Formula; Space group; Functional; Result
C12H8Ca2O6; No. 14; r2SCAN+rVV10; theoretical smallest direct band-gap energy Eg,dir 2.83 eV
PtRhTiSc; No. 216; r²SCAN; formation enthalpy -0.95 eV/atom
Ti3Sb2; Pnma; r²SCAN; ρλ product along the least favorable axis 53.5 ×10⁻¹⁶ Ω m²
Zr5Te6; P-3m1; r2SCAN+rVV10; "mean Zr Bader volume 16.5 Å^3; mean Te Bader volume 33.6 Å^3"